Simulation summary

Fe3Ni3Pd2 (Pmmm) | DFT (r2SCAN) | bulk modulus 188 GPa
TaFe2B (Cmcm) | DFT (r2SCAN) | largest spin moment within a sphere 1.88 μB | best other order less best altermagnet -40 meV per magnetic atom
V8W5 (R-3m, no. 166) | DFT (r2SCAN) | nearest neighbours (V–V) 2.29 Å | nearest neighbours (V–W) 2.53 Å
C4H6N4O3S2 (P-1) | r2SCAN+rVV10 | distance to the next valence band 0.04 eV
SrCuVO4(OH) (P212121, no. 19) | DFT (r2SCAN) | energy above hull 0.0 meV/atom | cohesive energy 5.20 eV/atom | density 4.39 g/cm³
LaSnF7 (P21/c, no. 14) | DFT (r2SCAN) | elastic constant (C11) 79.3 GPa | elastic constant (C12) 21.3 GPa | elastic constant (C13) 34.7 GPa | elastic constant (C22) 44.5 GPa | elastic constant (C23) 30.2 GPa | elastic constant (C33) 74.2 GPa
BaCa2Se3 (P-3m1, no. 164) | r2SCAN+rVV10 | mean electron mass 0.42 m_e
CeOs2B2 (Fddd, no. 70) | DFT (r2SCAN) | permittivity at 633 nm (ε1) 5.6 | permittivity at 633 nm (ε2) 22
Hf3VGa2N2 (P3m1, no. 156) | DFT (r2SCAN) | plasma frequency 3.00 eV | rms Fermi velocity 4.24 ×10⁵ m/s | resistivity times mean free path 28.0 ×10⁻¹⁶ Ω m² | lowest plasma frequency 0.69 eV | highest plasma frequency 3.64 eV | resistivity times mean free path along best axis 19.5 ×10⁻¹⁶ Ω m²
Cs2TlIn3F12 (R-3m) | r2SCAN with spin–orbit coupling | valence spin splitting 0.00 meV | valence spin splitting coefficient α 0.00 eV Å | conduction spin splitting 0.00 meV | conduction spin splitting coefficient α 0.00 eV Å
C11H15BO3 (P-1) | r2SCAN+rVV10 | distance to the next valence band 0.30 eV
Ba8Pd5Au (I-4, no. 82) | DFT (r2SCAN) | calculated band gap 0.00 eV
Tl2USbTe4 (P2/m) | r2SCAN+rVV10 | net moment 0.00 μB/atom
RbK3In2Br6 (C2/m, no. 12) | r2SCAN+rVV10 | mean Bader charge (Rb) 0.83 e | mean Bader charge (K) 0.84 e | mean Bader charge (In) 0.72 e | mean Bader charge (Br) -0.80 e
Nb5MnRu10B4 (P4/m) | DFT (r2SCAN) | elastic constant (C16) -5.8 GPa
Rb4InGe3Br12 (Im-3m, no. 229) | r2SCAN+rVV10 | states at the Fermi level per eV per atom of its element (In 5s) 0.64 | states at the Fermi level per eV per atom of its element (In 5p) 0.042 | states at the Fermi level per eV per atom of its element (Ge 4s) 0.021 | states at the Fermi level per eV per atom of its element (Ge 4p) 0.15 | states at the Fermi level per eV per atom of its element (Br 4p) 0.044
Nb2WTe6 (C2/m, no. 12) | r2SCAN+rVV10 | elastic constant (C44) 26.2 GPa | elastic constant (C55) 28.1 GPa | elastic constant (C66) 21.0 GPa | elastic constant (C15) 13.1 GPa | elastic constant (C25) 4.1 GPa | elastic constant (C35) 23.4 GPa
Hf2CrRh (P4/mmm) | DFT (r2SCAN) | elastic constant (C11) 252 GPa | elastic constant (C12) 126 GPa | elastic constant (C13) 105 GPa | elastic constant (C33) 276 GPa | elastic constant (C44) 77.9 GPa | elastic constant (C66) 80.9 GPa
Rb2IrBr2F4 (I4/mmm, no. 139) | DFT (r2SCAN) | electron mass (in the ab plane) 33 m_e
Na5ErMo4O16 (I41/a, no. 88) | DFT (r2SCAN) | electron density of states mass 4.0 m_e | effective density of conduction states at 300 K 2e+20 per cm³ | distance to the next conduction band 0.04 eV | hole mass 13 m_e | hole density of states mass 13 m_e | effective density of valence states at 300 K 1.1e+21 per cm³
Ta3MoSeS7 (R3m) | r2SCAN+rVV10 | resistivity times mean free path along worst axis 600 ×10⁻¹⁶ Ω m² | spin polarisation of current 14 %
CaMg4Cu2 (P42/mnm, no. 136) | DFT (r2SCAN) | mean Bader charge (Ca) 1.38 e | mean Bader charge (Mg) 1.17 e | mean Bader charge (Cu) -3.04 e
Y2AuGa7 (P4mm, no. 99) | DFT (r2SCAN) | volume 19.2 Å³/atom
Mg3Ag12In (P4/mmm) | DFT (r2SCAN) | volume 17.7 Å³/atom
BaSrCuO4 (I4mm, no. 107) | DFT (r2SCAN) | bulk modulus 107 GPa
Rb4Sm3BiS8 (R-3m) | r2SCAN+rVV10 | hole mass (in the ab plane) 1.1 m_e | hole mass (along c) 9.7 m_e
Na2NiCoF6 (P21/c, no. 14) | r2SCAN+U | other spins edge below the valence band top 0.81 eV | other spins edge above the conduction band bottom 0.27 eV
La2Pd3PtGe4 (P-4m2, no. 115) | DFT (r2SCAN) | electrons per atom (filled shells, Pt 5d) 9.0 | band centre from the Fermi level (filled shells, Pt 5d) -3.64 eV | electrons per atom (filled shells, Ge 4s) 1.4 | band centre from the Fermi level (filled shells, Ge 4s) -8.87 eV | electrons per atom (filled shells, Ge 4p) 2.8 | band centre from the Fermi level (filled shells, Ge 4p) -3.27 eV
ordered ScSb0.8As0.2 (I4/mmm, no. 139) | DFT (r2SCAN) (remark: metallic, and in good metals electrons carry most of the heat) | bulk over shear modulus 1.68 | longitudinal sound speed 4.95 km/s | transverse sound speed 2.85 km/s | mean sound speed 3.16 km/s | Debye temperature 324 K | minimum lattice thermal conductivity 0.70 W/(m K)
La2Cu4Zn3Ga (P-4m2, no. 115) | DFT (r2SCAN) | absorption of a small sphere in water (400 to 700 nm) 26 μm²/μm³ | absorption of a small sphere in water (700 to 1350 nm) 3.7 μm²/μm³
Sr2Zn3AlSi4 (P-4m2, no. 115) | DFT (r2SCAN) | volume 19.4 Å³/atom
C11H13BrO2Se (Cc, no. 9) | r2SCAN+rVV10 | distance to the next valence band 0.00 eV